Relaxed structures from a DFT study of the aqueous equilibrium [Ce(H2O)8]³⁺ + C9H6NO⁻ ⇌ [Ce(C9H6NO)(H2O)6]²⁺ + 2 H2O; ligand, in any protonation state: 8-hydroxyquinolinate

They can include metastable forms and fragments. Learned potentials proposed many of the starting structures.

A dissolved species (9 C, 1 Ce, 20 H, 1 N and 8 O atoms, charge +2, doublet), relaxed in B3LYP-D4 in a continuum of water:
39
pbc="F F F"
Ce 0.387 1.539 -1.302
O -0.593 0.926 0.674
C -0.449 -0.003 1.597
C 0.122 0.273 2.843
C 0.267 -0.724 3.834
C -0.151 -2.021 3.611
C -0.73 -2.36 2.359
C -1.176 -3.674 2.053
C -1.722 -3.949 0.818
C -1.822 -2.9 -0.124
N -1.419 -1.665 0.126
C -0.881 -1.361 1.343
H 0.447 1.297 3.045
H 0.716 -0.453 4.793
H -0.044 -2.795 4.374
H -1.074 -4.456 2.81
H -2.071 -4.949 0.556
H -2.243 -3.088 -1.117
O -0.003 1.575 -3.921
O 2.43 0.962 0.283
O -1.488 3.283 -1.697
O 1.06 -0.943 -1.607
O 1.01 3.768 -0.103
O 2.628 2.04 -2.529
O -1.752 0.187 -1.837
H -1.528 4.014 -1.06
H 1.887 -1.162 -1.149
H 0.562 0.975 -4.433
H 2.106 0.592 1.122
H -1.696 -0.511 -1.107
H 3.434 1.637 -2.168
H 1.915 4.085 -0.252
H 2.671 1.89 -3.487
H -2.386 2.915 -1.724
H -1.741 -0.3 -2.674
H 0.373 -1.471 -1.162
H 2.95 1.74 0.54
H 0.913 3.726 0.862
H -0.91 1.361 -4.194

A dissolved species (9 C, 1 Ce, 18 H, 1 N and 7 O atoms, charge +2, doublet), relaxed in B3LYP-D4 in a continuum of water:
36
pbc="F F F"
Ce 0.366 2.133 -0.01
O -0.899 0.392 0.625
C -1.323 -0.844 0.805
C -2.473 -1.116 1.552
C -2.942 -2.432 1.749
C -2.279 -3.516 1.207
C -1.105 -3.299 0.441
C -0.372 -4.365 -0.146
C 0.766 -4.104 -0.879
C 1.178 -2.762 -1.026
N 0.52 -1.742 -0.495
C -0.613 -1.968 0.235
H -3.013 -0.272 1.988
H -3.847 -2.587 2.342
H -2.638 -4.537 1.354
H -0.727 -5.39 -0.006
H 1.346 -4.904 -1.341
H 2.078 -2.518 -1.6
O 1.545 3.144 2.052
O -1.29 3.787 1.098
O -0.755 3.402 -1.96
O 2.448 3.168 -1.16
O 2.094 0.349 0.579
O 0.399 0.587 -2.062
H -2.197 3.758 0.755
H 3.311 2.946 -0.776
H 2.957 0.414 0.141
H 1.169 0.664 -2.646
H 1.451 4.098 2.203
H -0.45 3.212 -2.861
H 2.492 2.958 2.158
H 2.542 2.995 -2.111
H 0.49 -0.29 -1.605
H 1.654 -0.454 0.197
H -1.05 4.727 1.109
H -0.832 4.368 -1.907

A dissolved species (9 C, 1 Ce, 16 H, 1 N and 6 O atoms, charge +2, doublet), relaxed in B3LYP-D4 in a continuum of water:
33
pbc="F F F"
Ce 0.98 -0.123 -1.564
O 0.852 -1.651 0.142
C 0.13 -1.534 1.245
C 0.091 -2.496 2.253
C -0.706 -2.311 3.408
C -1.476 -1.176 3.586
C -1.467 -0.167 2.586
C -2.223 1.033 2.668
C -2.153 1.962 1.651
C -1.321 1.699 0.538
N -0.606 0.591 0.429
C -0.662 -0.344 1.421
H 0.689 -3.404 2.138
H -0.706 -3.091 4.174
H -2.091 -1.04 4.478
H -2.855 1.205 3.543
H -2.724 2.891 1.687
H -1.246 2.42 -0.281
O 2.277 1.588 -0.157
O -1.467 -0.486 -2.299
O 3.45 -0.793 -1.841
O 1.022 -1.629 -3.663
O 0.303 2.146 -2.566
H 3.063 2.002 -0.546
H 1.783 2.31 0.264
H -2.153 0.079 -1.908
H -1.656 -0.502 -3.251
H 3.933 -0.42 -2.596
H 4.021 -0.638 -1.07
H 1.848 -1.675 -4.17
H 0.316 -1.537 -4.324
H 0.918 2.896 -2.559
H -0.165 2.194 -3.415

A dissolved species (9 C, 1 Ce, 14 H, 1 N and 5 O atoms, charge +2, doublet), relaxed in B3LYP-D4 in a continuum of water:
30
pbc="F F F"
Ce 0.693 1.51 1.152
O -1.437 0.767 0.918
C -1.847 -0.244 0.162
C -3.176 -0.651 0.069
C -3.546 -1.739 -0.758
C -2.614 -2.437 -1.503
C -1.246 -2.056 -1.439
C -0.21 -2.705 -2.16
C 1.094 -2.27 -2.035
C 1.372 -1.176 -1.185
N 0.43 -0.545 -0.5
C -0.866 -0.96 -0.607
H -3.933 -0.117 0.647
H -4.6 -2.027 -0.803
H -2.905 -3.275 -2.139
H -0.46 -3.549 -2.809
H 1.91 -2.751 -2.577
H 2.398 -0.813 -1.069
O 0.498 1.679 3.679
O 2.556 -0.075 1.88
O 0.324 4.016 0.93
O 2.093 2.147 -0.895
H -0.317 2.056 4.049
H 1.223 2.074 4.19
H 3.212 0.255 2.515
H 3.062 -0.567 1.213
H 1.073 4.604 1.119
H -0.062 4.346 0.102
H 2.566 2.994 -0.867
H 2.715 1.51 -1.282

A dissolved species (9 C, 1 Ce, 20 H, 1 N and 8 O atoms, charge +2, doublet), relaxed in B3LYP-D4 in a continuum of water:
39
pbc="F F F"
Ce 0.11 0.011 -1.962
O 1.111 -0.395 0.034
C 1.054 -0.734 1.305
C 1.725 -1.856 1.798
C 1.683 -2.209 3.164
C 0.972 -1.456 4.078
C 0.264 -0.31 3.631
C -0.494 0.51 4.51
C -1.168 1.609 4.023
C -1.089 1.89 2.641
N -0.392 1.151 1.793
C 0.293 0.06 2.247
H 2.301 -2.461 1.093
H 2.231 -3.096 3.497
H 0.939 -1.723 5.137
H -0.532 0.252 5.572
H -1.758 2.254 4.676
H -1.618 2.751 2.22
O -0.314 1.818 -3.825
O -2.041 -0.577 -3.346
O 2.392 1.167 -2.434
O 1.205 -1.162 -4.016
O -0.182 -2.557 -1.653
O 0.017 2.242 -0.684
O -1.966 -0.11 -0.4
H 2.499 2.017 -1.978
H -1.879 -0.733 -4.29
H 0.1 2.682 -3.672
H -1.669 0.361 0.404
H 1.221 -0.653 -4.841
H -1.002 -2.967 -1.97
H -0.126 1.894 0.25
H -2.518 -1.365 -3.04
H -2.746 0.375 -0.712
H -1.241 2.014 -4.032
H 0.839 -2.028 -4.257
H -0.1 -2.83 -0.725
H -0.737 2.82 -0.875
H 2.617 1.344 -3.361

A dissolved species (9 C, 1 Ce, 18 H, 1 N and 7 O atoms, charge +2, doublet), relaxed in B3LYP-D4 in a continuum of water:
36
pbc="F F F"
Ce 0.351 -1.416 -0.321
O -0.688 -0.46 1.522
C -0.971 0.821 1.677
C -1.576 1.348 2.818
C -1.861 2.73 2.924
C -1.558 3.615 1.905
C -0.942 3.126 0.722
C -0.598 3.948 -0.383
C -0.005 3.39 -1.498
C 0.255 2.001 -1.512
N -0.049 1.206 -0.498
C -0.644 1.734 0.611
H -1.83 0.671 3.638
H -2.336 3.098 3.837
H -1.784 4.68 1.99
H -0.81 5.019 -0.338
H 0.267 3.997 -2.363
H 0.724 1.537 -2.383
O -1.901 -2.684 -0.646
O -0.639 -1.082 -2.724
O 2.503 -1.264 1.084
O 1.374 -3.544 -1.478
O 0.164 -3.338 1.46
O 2.255 -0.535 -1.879
H 2.876 -1.233 -2.145
H 3.349 -1.344 0.614
H 0.816 -4.055 1.411
H -0.944 -1.873 -3.196
H 0.732 -4.201 -1.792
H -2.111 -3.086 -1.504
H -1.993 -3.4 0.003
H 0.186 -3.036 2.382
H 2.004 -4.047 -0.938
H 2.576 -1.848 1.855
H -0.002 -0.658 -3.321
H 2.809 0.182 -1.533

A dissolved species (9 C, 1 Ce, 22 H, 1 N and 9 O atoms, charge +2, doublet), relaxed in B3LYP-D4 in a continuum of water:
42
pbc="F F F"
Ce -1.764 -0.158 0.584
O -0.29 0.434 -1.128
C 0.906 0.13 -1.58
C 1.091 -0.623 -2.745
C 2.379 -0.93 -3.24
C 3.518 -0.496 -2.592
C 3.392 0.265 -1.4
C 4.517 0.743 -0.676
C 4.337 1.469 0.482
C 3.018 1.716 0.924
N 1.948 1.291 0.273
C 2.094 0.578 -0.881
H 0.203 -0.96 -3.287
H 2.464 -1.517 -4.158
H 4.515 -0.726 -2.974
H 5.52 0.523 -1.05
H 5.183 1.847 1.058
H 2.839 2.28 1.846
O -0.41 1.835 1.428
O -1.746 -0.211 3.277
O -2.506 2.018 -0.793
O -2.895 -2.28 1.646
O 0.446 -1.198 1.572
O -1.167 -2.36 -0.748
O -3.748 -0.84 -0.987
O -3.933 0.923 1.574
H 0.749 -1.923 1.004
H -4.456 -0.183 -1.089
H -1.793 0.656 3.709
H -4.1 0.769 2.517
H -3.18 -2.099 2.556
H 0.487 1.674 0.976
H -0.36 -2.276 -1.282
H -1.76 1.951 -1.416
H -3.3 1.894 -1.335
H -3.68 -2.622 1.191
H -1.046 -3.169 -0.227
H -0.887 -0.577 3.541
H -0.233 1.851 2.38
H 1.133 -0.515 1.488
H -3.482 -1.069 -1.891
H -4.005 1.884 1.455

A dissolved species (9 C, 1 Ce, 18 H, 1 N and 7 O atoms, charge +2, doublet), relaxed in B3LYP-D4 in a continuum of water:
36
pbc="F F F"
Ce 0.777 1.385 -0.508
O 1.522 -0.612 0.408
C 0.779 -1.666 0.692
C 1.301 -2.888 1.12
C 0.455 -3.982 1.414
C -0.919 -3.891 1.293
C -1.499 -2.668 0.861
C -2.897 -2.471 0.708
C -3.376 -1.249 0.286
C -2.458 -0.211 0.007
N -1.149 -0.36 0.135
C -0.652 -1.559 0.558
H 2.384 -2.987 1.228
H 0.908 -4.92 1.746
H -1.568 -4.739 1.522
H -3.579 -3.297 0.929
H -4.445 -1.068 0.161
H -2.815 0.765 -0.331
O -0.451 2.379 1.541
O 1.285 3.956 -0.827
O 0.202 -0.049 -2.589
O 2.865 1.362 -2.056
O 2.72 2.113 1.07
O -1.279 2.533 -1.621
H 0.04 3.046 2.048
H -0.775 1.744 2.2
H 2.213 4.237 -0.838
H 0.884 4.367 -1.609
H 0.846 -0.017 -3.314
H 0.048 -0.994 -2.426
H 3.243 0.486 -2.234
H 3.607 1.898 -1.734
H 2.907 1.456 1.759
H 2.605 2.952 1.544
H -1.859 1.941 -2.127
H -1.869 3.01 -1.016

A dissolved species (9 C, 1 Ce, 20 H, 1 N and 8 O atoms, charge +2, doublet), relaxed in B3LYP-D4 in a continuum of water:
39
pbc="F F F"
Ce 0.48 1.786 -0.818
O 0.803 -0.402 -0.288
C 0.651 -1.603 0.225
C 1.573 -2.626 -0.022
C 1.418 -3.92 0.519
C 0.34 -4.237 1.323
C -0.626 -3.239 1.61
C -1.761 -3.491 2.427
C -2.673 -2.488 2.678
C -2.447 -1.217 2.107
N -1.402 -0.945 1.34
C -0.482 -1.919 1.07
H 2.432 -2.399 -0.657
H 2.171 -4.681 0.291
H 0.214 -5.238 1.743
H -1.896 -4.49 2.85
H -3.553 -2.656 3.301
H -3.149 -0.396 2.286
O -1.958 0.829 -0.768
O -0.454 1.727 -3.243
O 1.505 3.931 -1.942
O 2.562 1.095 -2.248
O -1.16 3.781 -0.455
O 2.453 2.55 0.667
O -0.245 1.598 1.652
H 2.669 1.498 -3.124
H 3.329 2.552 0.249
H -2.205 0.318 -1.554
H 0.217 1.779 -3.942
H -0.903 2.244 1.953
H -1.023 4.573 -0.998
H 1.131 4.181 -2.802
H -2.099 3.556 -0.56
H -1.008 0.966 -3.479
H 2.465 3.91 -2.081
H 2.562 2.053 1.493
H -1.841 0.159 -0.045
H -0.71 0.722 1.64
H 2.619 0.138 -2.396

A dissolved species (9 C, 1 Ce, 20 H, 1 N and 8 O atoms, charge +2, doublet), relaxed in B3LYP-D4 in a continuum of water:
39
pbc="F F F"
Ce -1.843 -0.772 0.311
O 0.442 -0.909 -0.054
C 1.676 -0.49 -0.144
C 2.776 -1.3 0.167
C 4.104 -0.842 0.052
C 4.391 0.441 -0.377
C 3.323 1.312 -0.704
C 3.53 2.642 -1.156
C 2.461 3.46 -1.465
C 1.161 2.951 -1.32
N 0.955 1.708 -0.9
C 1.974 0.85 -0.583
H 2.578 -2.321 0.504
H 4.92 -1.524 0.308
H 5.418 0.799 -0.471
H 4.555 3.008 -1.255
H 2.602 4.483 -1.814
H 0.268 3.539 -1.539
O -4.24 -1.577 -0.441
O -2.274 -2.012 2.591
O -1.585 -3.386 -0.124
O -3.781 0.507 1.626
O -0.833 0.742 2.238
O -1.643 1.287 -0.735
O -1.822 -1.247 -2.297
H -0.087 1.423 -0.803
H -4.829 -1.883 0.267
H -4.25 -2.286 -1.103
H -1.558 -2.566 2.941
H -2.554 -1.458 3.336
H -2.032 -3.947 0.529
H -0.661 -3.682 -0.116
H -4.446 0.925 1.056
H -3.395 1.235 2.138
H -0.487 0.243 2.994
H -0.086 1.279 1.93
H -2.01 2.059 -0.282
H -1.295 -0.59 -2.778
H -1.427 -2.103 -2.527

A dissolved species with 12 outer waters (9 C, 1 Ce, 42 H, 1 N and 19 O atoms, charge +2, doublet), relaxed in B3LYP-D4 in a continuum of water:
72
pbc="F F F"
Ce -0.115 0.2 0.077
O -1.003 -1.84 -0.734
C -1.659 -2.718 0.009
C -2.25 -3.871 -0.506
C -2.93 -4.782 0.336
C -3.036 -4.571 1.698
C -2.451 -3.41 2.268
C -2.502 -3.103 3.654
C -1.906 -1.953 4.128
C -1.255 -1.093 3.214
N -1.19 -1.347 1.917
C -1.767 -2.483 1.425
H -2.181 -4.063 -1.579
H -3.378 -5.674 -0.111
H -3.56 -5.278 2.344
H -3.017 -3.789 4.332
H -1.928 -1.695 5.187
H -0.779 -0.174 3.562
O -1.519 1.826 1.441
O 1.776 2.039 -0.132
O 0.849 0.268 -2.435
O 1.777 -1.447 0.495
O 1.272 1.083 2.319
O -2.005 1.003 -1.477
H -1.252 2.783 1.442
H -2.468 1.791 1.185
H 1.509 2.914 -0.503
H 2.592 1.731 -0.588
H 1.111 1.186 -2.608
H 1.686 -0.242 -2.42
H 2.337 -1.599 -0.295
H 2.381 -1.288 1.258
H 1.945 0.429 2.616
H 1.739 1.627 1.648
H -2.303 0.4 -2.21
H -1.808 1.875 -1.893
O 2.839 -1.689 -2.057
H 2.051 -2.265 -2.292
H 3.608 -2.094 -2.484
O -1.353 3.467 -2.557
H -2.115 4.069 -2.563
H -1.098 3.383 -3.491
O -2.852 -0.692 -3.402
H -3.466 -0.285 -4.031
H -2.032 -0.879 -3.919
O 0.588 -3.011 -2.583
H 0.29 -2.579 -3.409
H -0.008 -2.609 -1.894
O 4.019 0.788 -1.113
H 3.662 -0.059 -1.451
H 4.566 1.141 -1.831
O -0.629 4.375 1.554
H -0.076 4.462 0.747
H -0.016 4.173 2.298
O 0.765 3.407 3.753
H 0.974 2.525 3.365
H 1.62 3.769 4.029
O -0.381 -1.131 -4.475
H -0.119 -0.879 -5.374
H 0.083 -0.507 -3.869
O 0.678 4.377 -0.929
H -0.029 4.133 -1.573
H 1.149 5.13 -1.316
O -4.015 1.336 0.36
H -4.597 2.076 0.132
H -3.426 1.216 -0.422
O 3.289 -0.748 2.654
H 3.596 -1.334 3.361
H 4.093 -0.311 2.266
O 5.289 0.495 1.335
H 4.876 0.625 0.449
H 5.463 1.389 1.666

A dissolved species with 12 outer waters (9 C, 1 Ce, 42 H, 1 N and 19 O atoms, charge +2, doublet), relaxed in B3LYP-D4 in a continuum of water:
72
pbc="F F F"
Ce -0.11 0.784 -0.032
O 0.701 -1.238 0.979
C -0.049 -2.294 1.268
C 0.48 -3.517 1.677
C -0.367 -4.614 1.97
C -1.741 -4.516 1.864
C -2.322 -3.287 1.448
C -3.721 -3.086 1.313
C -4.201 -1.858 0.906
C -3.281 -0.825 0.616
N -1.972 -0.982 0.72
C -1.476 -2.179 1.142
H 1.563 -3.617 1.772
H 0.087 -5.556 2.289
H -2.391 -5.362 2.094
H -4.403 -3.91 1.538
H -5.271 -1.671 0.8
H -3.637 0.153 0.286
O -1.454 1.568 2.055
O 0.425 3.284 -0.779
O -0.524 -0.907 -1.95
O 2.139 0.738 -1.374
O 1.659 1.817 1.624
O -2.121 1.691 -1.357
H -0.975 2.268 2.566
H -1.708 0.879 2.687
H 1.394 3.429 -0.736
H 0.161 3.357 -1.73
H 0.075 -0.717 -2.709
H -0.378 -1.871 -1.756
H 2.621 -0.061 -1.031
H 2.68 1.521 -1.132
H 2.019 1.089 2.198
H 1.214 2.464 2.216
H -2.7 1 -1.758
H -2.667 2.256 -0.75
O 1.505 -0.408 -3.737
H 1.531 0.069 -4.579
H 1.859 0.203 -3.047
O -3.227 3.203 0.605
H -2.605 3.963 0.622
H -2.81 2.576 1.232
O -1.018 4.942 0.815
H -0.459 4.441 0.167
H -0.911 5.88 0.597
O 3.019 -1.609 -0.382
H 2.889 -2.166 -1.181
H 2.16 -1.616 0.115
O -0.694 3.075 -3.248
H -1.166 3.845 -3.599
H -1.356 2.59 -2.698
O 0.023 -3.56 -1.689
H 0.192 -3.796 -0.762
H 0.916 -3.459 -2.093
O 2.456 -0.42 2.9
H 3.345 -0.673 2.562
H 1.829 -0.839 2.261
O 3.128 3.053 -0.27
H 3.94 3.549 -0.094
H 2.812 2.684 0.59
O 2.433 -2.835 -2.809
H 2.191 -2.023 -3.314
H 3.027 -3.347 -3.379
O -3.13 -0.455 -2.713
H -3.723 -1.064 -2.248
H -2.219 -0.766 -2.49
O 0.038 3.625 2.954
H -0.319 4.276 2.299
H 0.048 4.064 3.817
O 4.825 -1.26 1.639
H 4.294 -1.434 0.825
H 5.424 -0.537 1.399

A dissolved species with 12 outer waters (9 C, 1 Ce, 46 H, 1 N and 21 O atoms, charge +2, doublet), relaxed in B3LYP-D4 in a continuum of water:
78
pbc="F F F"
Ce -0.265 -0.234 -0.619
O 1.461 -0.091 -2.102
C 2.624 0.172 -2.649
C 2.772 0.342 -4.03
C 4.023 0.626 -4.617
C 5.166 0.75 -3.85
C 5.077 0.588 -2.443
C 6.203 0.706 -1.584
C 6.057 0.541 -0.223
C 4.772 0.251 0.288
N 3.701 0.132 -0.482
C 3.814 0.295 -1.832
H 1.881 0.249 -4.657
H 4.08 0.749 -5.702
H 6.136 0.972 -4.301
H 7.18 0.929 -2.021
H 6.906 0.628 0.458
H 4.621 0.111 1.363
O 1.318 1.592 0.401
O -0.889 -0.754 3.625
O -0.909 1.85 -1.99
O -1.157 -1.929 1.194
O 1.707 -1.343 0.706
O -0.245 -2.459 -1.896
O -2.546 -0.722 -1.832
O -2.137 0.96 0.882
H 1.73 -2.314 0.613
H -3.034 0.085 -2.136
H -1.08 0.195 3.507
H -2.644 0.202 1.214
H -1.109 -1.5 2.089
H 2.186 1.228 0.122
H 0.619 -2.634 -2.298
H -0.592 2.691 -1.576
H -1.868 1.959 -2.17
H -2.119 -2.049 1
H -0.589 -3.343 -1.589
H 0.093 -0.798 3.672
H 1.397 1.723 1.379
H 2.484 -0.934 0.23
H -2.426 -1.286 -2.612
H -1.775 1.393 1.692
O -3.731 -2.013 0.293
H -4.421 -1.415 0.673
H -3.416 -1.56 -0.523
O -1.747 4.341 1.325
H -1.536 3.636 1.979
H -2.594 4.068 0.941
O 1.541 1.889 3.102
H 2.234 2.465 3.457
H 1.788 0.958 3.335
O -5.617 -0.219 1.209
H -5.658 -0.127 2.173
H -5.312 0.658 0.882
O -4.507 2.113 0.134
H -4.701 2.993 0.493
H -3.598 1.882 0.447
O -1.031 -4.865 -0.988
H -0.459 -4.778 -0.194
H -1.959 -4.837 -0.65
O 0.636 -3.979 1.059
H 0.788 -4.406 1.915
H -0.057 -3.292 1.222
O -3.647 1.679 -2.403
H -4.118 1.946 -1.576
H -4.217 1.921 -3.147
O -3.66 -4.704 -0.147
H -3.836 -5.169 0.684
H -3.779 -3.745 0.063
O 1.862 -0.771 3.354
H 1.89 -1.036 2.398
H 2.548 -1.283 3.807
O -1.124 2.227 3.081
H -0.141 2.195 3.207
H -1.513 2.432 3.944
O 0.205 3.929 -0.617
H 0.741 3.206 -0.222
H -0.477 4.127 0.067

A dissolved species with 12 outer waters (9 C, 1 Ce, 46 H, 1 N and 21 O atoms, charge +2, doublet), relaxed in B3LYP-D4 in a continuum of water:
78
pbc="F F F"
Ce -0.795 -0.107 0.074
O 0.65 0.349 -1.793
C 1.823 -0.141 -2.16
C 1.936 -1.123 -3.149
C 3.189 -1.658 -3.527
C 4.359 -1.219 -2.941
C 4.301 -0.209 -1.943
C 5.463 0.297 -1.301
C 5.347 1.272 -0.334
C 4.056 1.739 0.003
N 2.955 1.291 -0.575
C 3.04 0.336 -1.544
H 1.024 -1.469 -3.643
H 3.221 -2.428 -4.302
H 5.33 -1.626 -3.231
H 6.441 -0.099 -1.587
H 6.222 1.679 0.176
H 3.929 2.501 0.778
O 0.632 1.972 0.615
O -0.497 0.063 2.795
O -1.93 1.896 -1.434
O -1.753 -2.211 1.407
O 1.534 -1.035 0.913
O -0.294 -2.372 -1.156
O -2.815 -0.999 -1.405
O -2.927 0.955 1.209
H 2.008 -1.74 0.399
H -3.567 -0.368 -1.394
H -0.015 0.88 3.069
H -3.148 0.448 2.021
H -2.234 -1.9 2.2
H 1.502 1.779 0.135
H 0.507 -2.284 -1.698
H -1.658 1.77 -2.37
H -2.903 1.8 -1.426
H -2.422 -2.704 0.868
H -0.094 -3.096 -0.525
H 0.054 -0.682 3.128
H 0.847 2.136 1.56
H 2.152 -0.29 0.968
H -2.56 -1.112 -2.358
H -2.802 1.895 1.5
O 0.862 2.37 3.325
H 1.643 2.37 3.897
H 0.238 3.056 3.685
O 1.215 -2.019 3.452
H 0.786 -2.886 3.398
H 1.463 -1.804 2.523
O -2.969 -0.677 3.437
H -2.05 -0.315 3.495
H -3.339 -0.667 4.331
O -3.574 -3.338 -0.265
H -3.372 -2.541 -0.818
H -3.22 -4.09 -0.762
O 0.23 -4.113 0.962
H -0.18 -4.991 0.946
H -0.439 -3.518 1.37
O -4.565 1.065 -0.925
H -5.512 1.256 -0.876
H -4.218 1.046 -0.001
O -1.056 4.082 4.135
H -0.815 5.021 4.137
H -1.649 3.969 3.35
O -0.817 1.131 -3.813
H -0.159 0.835 -3.114
H -0.328 1.67 -4.451
O -2.106 -1.252 -4.02
H -1.442 -1.951 -4.13
H -1.603 -0.406 -4.107
O -0.918 4.101 -0.172
H -0.202 3.503 0.149
H -1.389 3.487 -0.782
O 2.704 -3.19 -0.192
H 1.944 -3.727 0.109
H 2.656 -3.194 -1.161
O -2.558 3.577 1.901
H -1.987 3.872 1.137
H -3.38 4.085 1.827
